Simulation summary

We ran r2SCAN meta-GGA on Nb on Al's site in alpha-AlF3 [R-3c] and found that its d$_{min}$(Nb–F), q = +1 is 1.96 Å, its off-centre displacement of the Nb atom at charge +1 is 0.00 Å, its d$_{min}$(Nb–F), q = 0 is 2.04 Å, its off-centre displacement of the Nb atom at charge 0 is 0.00 Å, its d$_{min}$(Nb–F), q = -1 is 2.13 Å and its off-centre displacement of the Nb atom at charge -1 is 0.00 Å.